First-principles data

Crystal	Space group	System	Theory	Remark	Result
aqueous SiH$_{2}$(OH)-H + HF$_{2}$⁻ reaction (Si-H bond broken)	-	1 M etchant, 3 more waters treated explicitly, associative channel	r²SCAN-D4/SMD//B3LYP-D4	this method missed its lab check	overall free-energy barrier ΔG‡ (25 °C, largest climb from the reactants or any earlier minimum) 38.6 kJ mol⁻¹; common logarithm of the transition-state theory (TST) rate per bond per second in 1 molar etchant at 25 °C 6.0
wurtzite AlN	P63mc	Ru on Al's site, charge -2, 3 unpaired electrons, no free-carrier scattering, 1e20 defects/cm³	PBEsol (partly with r²SCAN force constants) + T-matrix and Boltzmann transport	the same calculation in r2SCAN missed its lab check on dopants that give free carriers; the defect's scattering is probably a little low; leaves out scattering by the defect's spin or reorientation	mean phonon-defect scattering rate τ⁻¹ at a frequency of 2 THz 6.1 ns⁻¹; mean phonon-defect scattering rate τ⁻¹ at a frequency of 3 THz 260 ns⁻¹; mean phonon-defect scattering rate τ⁻¹ at a frequency of 4 THz 73 ns⁻¹; mean phonon-defect scattering rate τ⁻¹ at a frequency of 6 THz 180 ns⁻¹; mean phonon-defect scattering rate τ⁻¹ at a frequency of 8 THz 170 ns⁻¹; mean phonon-defect scattering rate τ⁻¹ at a frequency of 12 THz 170 ns⁻¹
cadmium selenide(1 1 0) slab	F-43m	19.5 Å slab model cleaved across an interlayer gap of 2.17 Å, relaxed with (1×1) periodicity, each face ending in Cd and Se, Cd atom 0.71 Å deeper than the atom nearest the vacuum	r2SCAN	-	outward displacement from the ideal bulk position -0.53 Å; in-plane shift Δr$_{∥}$ from the bulk lattice site 0.46 Å; q$_{Bader}$ 0.75 e; nearest Cd–Se separation 2.583 Å
dysprosia	Ia-3	Cd$_{Dy}$, Wyckoff 8a site, 6-fold coordinated by O, mean neighbour distance 2.28 Å	DD-RSH-CAM	this charge state isn't settled	r$_{min}$(Cd–O), charge state q = +1 2.19 Å; Cd off-site displacement, q = +1 0.31 Å; r$_{min}$(Cd–O), charge state q = -1 2.32 Å; Cd off-site displacement, q = -1 0.01 Å; r$_{min}$(Cd–O), charge state q = -3 2.63 Å; Cd off-site displacement, q = -3 0.77 Å
second transition state in the aqueous cleavage of the Si-Si bond of SiH3-SiH3 (a cluster model of silicon) by HF	-	2 further explicit waters, etchant at 1 mol/L, associative path; at this point: Si-Si breaks and H transfer	ωB97M-V/SMD//B3LYP-D4	-	Wiberg bond index of the Si–Si bond to the leaving group 0.63; IAO-derived charge of the silicon center 0.81 e; q$_{IAO}$(leaving Si) 0.01 e
bimolecular gas-phase abstraction step Cl + IrH(CO)$_{4}$ → Ir(CO)$_{4}$ + HCl	-	-	CCSD(T)//ωB97X-D3(BJ)	the same calculation in ωB97M-V missed its lab check on activation energies; strong spin-orbit coupling is left out; its basis overbinds saddles with such heavy atoms, so the barrier is probably too low	doublet TS enthalpy relative to isolated reactants (T = 298 K) -37.6 kJ mol⁻¹
3C-silicon carbide	-	Co$_{Si}$, 3C polytype, charge -1, spin 2, about D2d symmetry, nucleus: C with 4 Si at 1.88 to 1.90 Å, 4.76 Å from the atom with the most spin, mean of 4 alike	PBEsol on HSE06 geometries	not a gapped ground state in this method	A$_{iso}$(¹³C) 4.08 MHz; ¹³C anisotropic hyperfine parameter b (A∥ = a + 2b) 0.65 MHz; site spin magnetisation (Voronoi-cell integration) 0.022 electrons
bixbyite In2O3	Ia-3	Se on O's site, charge +4, Se relaxed off the site, like an interstitial beside a vacancy, no free-carrier scattering, 1e20 defects/cm³	HSE06 (partly with r²SCAN force constants) + T-matrix and Boltzmann transport	the same calculation in r2SCAN missed its lab check on dopants that give free carriers; the defect's scattering is probably a little low	κ$_{ph}$ at 300 K for a 20 nm phonon-boundary scattering length 2.61 W/m·K; κ$_{ph}$ at 300 K for a 100 nm phonon-boundary scattering length 3.40 W/m·K; κ$_{ph}$ at 300 K for a 1000 nm phonon-boundary scattering length 4.83 W/m·K
niobium trialuminide	I4/mmm	diffusion of interstitial He, at the top of the highest barrier on the 3D diffusion pathway, 1 Nb and 2 Al neighboring He	r2SCAN	-	partial charge on helium from Bader analysis -0.24 e; He Bader volume 4.2 Å3
gas-phase abstraction Co(Me-amd)2 + CH3 → Co(CH3NC(CH2)NCH3)(Me-amd) + CH4	-	Me-amd: N,N'-dimethylacetamidinate	PW6B95-D3(BJ)//ωB97X-D3(BJ)	the same calculation in ωB97M-V missed its lab check on activation energies	activation enthalpy at 298 K (from separated reactants, quintet path) 33.9 kJ/mol
the reaction 1/2 [RhCl(CO)2]2(g) + 1/4 N2H4(g) → Rh(s) + 2 CO(g) + 1/4 N2(g) + HCl(g)	-	-	r²SCAN+rVV10//rev-vdW-DF2	this method missed its lab check, putting depositions too far uphill	free energy of reaction, ΔG$_{r}$, at 200 °C and a partial pressure of 1 bar for each gas -0.09 eV; free energy of reaction, ΔG$_{r}$, at 300 °C and a partial pressure of 1 bar for each gas -0.43 eV
c-boron nitride	-	diffusion of interstitial Mn, path: the lowest for long-range travel, charge +2	r2SCAN	a change of spin could lower the barrier; a rival form or path lies close; not checked against measurements	minimum eigenvalue of ΔP$_{ij}$ = P$_{ij}$(saddle) − ⟨P$_{ij}$(ground state)⟩, averaged over orientations, P being the elastic dipole tensor (positive for expansion) -16.4 eV; intermediate principal value of the saddle-point elastic dipole tensor relative to the orientation-averaged ground state (positive = expansive) 9.0 eV; ΔP$_{max}$, largest principal elastic dipole of the transition state after subtracting the orientation-averaged ground-state dipole (positive for dilatation of the crystal) 19.7 eV
solution-phase (water) oxidation of the Si-C bond of Si(OH)$_{2}$F-CH$_{3}$, a low-k organosilicate cluster model, by HO$_{2}$⁻	-	stepwise oxidation mechanism, 3 additional explicit waters, etchant concentration 1 mol/L	ωB97M-V/SMD//B3LYP-D4	this method missed its lab check	relative Gibbs energy of the pre-reactive complex (25 °C, separated reactants as zero) -15.8 kJ mol⁻¹; relative Gibbs energy of TS1 (Si-O formation, 25 °C, separated reactants taken as zero) 17.3 kJ mol⁻¹; Gibbs free energy of the intermediate (adduct) relative to the separated reactants at 25 °C -8.0 kJ mol⁻¹; ΔG$_{PC}$ relative to isolated reactants (T = 25 °C) -340.9 kJ mol⁻¹
amorphous In-Zn oxide (In:Zn = 1:2)	-	O atom (neighbours Zn at 1.94 Å (which has 4 O), Zn at 1.97 Å (4 O), Zn at 2.00 Å (4 O), In at 2.24 Å (6 O)), defect-free, quenched sample 5, 1 eV broadening, energy scale calibrated to ZnO's measured peak	LAK with a full core hole on r²SCAN geometries	not checked against measurements; a learned potential made the glass	absolute height of the 1st of 2 peaks in the oxygen K-edge absorption spectrum 1.02 Mb; σ$_{peak}$ (O K-edge, 2nd of 2 peaks) 0.45 Mb
β-Si3N4(0001) with 6.0 OH and 6.0 NH per nm²	-	etch step (*N)2(*NH)Si(OH) + HF(g) + NH3(g) → (*N)2SiF(OH)···*NH2 + NH3(g) (HF adding across the Si-N back bond (to *NH), with NH3 as the proton's relay), 1.50 nm² cell	rev-vdW-DF2//r²SCAN+rVV10	r2SCAN+rVV10 missed its lab check on barriers; a higher saddle may lie on the way; a lower path may exist; a proton is already shared or passed in the adsorbed state; the saddle covers only a later part of the step; the surface is metastable, as it has a lower form	reaction barrier measured from the adsorbed initial state 1.53 eV; effective activation energy E$_{a}$,eff (largest rise from any state to any subsequent state, desorption included) 1.90 eV
Si(NH$_{2}$)F$_{2}$-NHSiH$_{3}$ + N(CH$_{3}$)$_{4}$⁺/OH⁻ reaction in water (Si–N cleavage, silicon nitride cluster model)	-	3 extra explicit H2O, [preassociated etchant] = 1 M, associative mechanism	PBE0-D3(BJ)/SMD//B3LYP-D4	this method missed its lab check; ωB97M-V's Si-N barriers are far below those from measured etch rates	overall free-energy barrier ΔG‡ (25 °C, largest climb from the reactants or any earlier minimum) 49.0 kJ mol⁻¹; log10 of the reaction rate per bond in 1/s from the Eyring equation at 25 °C with the preassociated etchant complex at 1 M 4.2
HZO	Pc	Mg$_{Hf}$-V$_{O}$ complex, polar orthorhombic phase, Hf and Zr in alternate (001) planes, charge +1, spin 1/2, on the O site with 2 Hf and 1 Zr at a mean 2.11 Å, about C1 symmetry, nucleus: Hf with 7 O at 2.03 to 2.28 Å, 3.16 Å from the atom with the most spin	r²SCAN on HSE06 geometries	this charge is never the stable one; the isotropic part lacks core polarization	isotropic component of the ¹⁷⁷Hf hyperfine tensor -0.86 MHz; ¹⁷⁷Hf anisotropic hyperfine parameter b (A∥ = a + 2b) 0.24 MHz
β-Ga2O3	C2/m	Ca on Ga's site next to a vacancy of Ga, on the Ga site with 4 O neighbours at a mean 1.84 Å and the Ga site with 4 O neighbours at a mean 1.84 Å, net spin 4 μB at charge +2 and 3 μB at charge +1, in a metastable form at charge +1	HISS	it has rearranged away from the named sites; one charge is never the lowest (negative U); the same atoms are lower as another defect; the spin is unsure; such values missed their lab check	PL band width W(0 K) for electron capture by the +2 state 0.60 eV
(101) ZnF$_{2}$ surface	-	reaction Zn* + 2 F* + CH4(g) → Zn vacancy + ZnF(CH3)(g) + HF(g) at a top Zn atom (originally bonded to 5 F), A = 1.32 nm² per surface cell	r²SCAN+rVV10	this method missed its lab check on which materials etch	overall ΔE per removed atom 4.34 eV
acid dissociation [Ag(C$_{3}$H$_{3}$O$_{4}$)(H$_{2}$O)$_{2}$] ⇌ [Ag(C$_{3}$H$_{2}$O$_{4}$)(H$_{2}$O)$_{2}$]⁻ + H⁺ in water	-	ligand, in any protonation state: malonate	ωB97M-V/C-PCM//B3LYP-D4 with no outer waters and a literature proton hydration energy	the same calculation in ωB97M-V/SMD missed its lab check	−log₁₀ K$_{a}$ (T = 25 °C) 9.6
OH⁻-mediated Mo–O bond scission in the MoO$_{3}$ model cluster MoO$_{2}$(OH)-OMoO$_{2}$OH in water	-	hydrolysis reaction, 4 additional explicit waters, etchant concentration 1 mol/L	r²SCAN-D4/SMD//B3LYP-D4	this method missed its lab check; includes the metal's uptake of water; the metal may hold too few waters; forms with a further bridge, which can be much lower, were left out	relative Gibbs energy of the pre-reactive complex (25 °C, separated reactants as zero) -116.7 kJ mol⁻¹; activation free energy ΔG‡ for breaking the Mo-O bond at 25 °C (referenced to infinitely separated reactants) -68.0 kJ mol⁻¹; ΔG$_{PC}$ relative to isolated reactants (T = 25 °C) -98.0 kJ mol⁻¹
CH$_{3}$CHNCH$_{3}$ on the Al/Cu-terminated (101) facet of the θ phase of CuAl$_{2}$	-	-	detailed balance with unit sticking on r²SCAN+rVV10//rev-vdW-DF2	the same calculation in rev-vdW-DF2 missed its lab check on binding energies	log10 k$_{des}$(200 °C) in s⁻¹ 3.0; log10 k$_{des}$(300 °C) in s⁻¹ 5.6; log10 k$_{des}$(400 °C) in s⁻¹ 7.5
H-terminated Ge(110) (one H per surface Ge atom)	-	etch step (*Ge)(*GeH)2Ge• + ClF3(g) → (*Ge)(*GeH)2GeF + ClF2(g) (the dangling bond taking F from ClF3), 1.36 nm² slab model	rev-vdW-DF2//r²SCAN+rVV10	not checked against measurements; a structure isn't fully relaxed; other bonds change too	ΔE (separated reactants → separated products) -2.65 eV; desorption energy of the gas-phase product 1.90 eV
substrate-free Hf$_{0.5}$Zr$_{0.5}$O$_{2}$ film 6 cation layers thick, cut parallel to the (001) plane of the monoclinic P21/c crystal	-	Hf and Zr on alternating planes, 2×1 lateral cell, bare faces, 1 Mg_Hf + 1 V_O in each 53 Å² cell, dopants at the film centre	r²SCAN+rVV10	not checked against measurements	mean Mg ECoN 4.9; mean Mg–ligand bond length 2.042 Å; average Bader effective charge of Mg 1.69 e; shortest Mg–vacancy distance d(Mg–V_O) 2.27 Å; average change in host bond vectors far from the dopant sites 0.14 Å